Computed values

* Be2ZnCd2SSe4 (Cm), P1-type order, 50% pairs of dissimilar atoms: PBEsol+D3(BJ) (remark: doubtful: it includes the strain energy of another functional's geometry) energy relative to the Cm order with 42% unlike pairs 5.518 meV/atom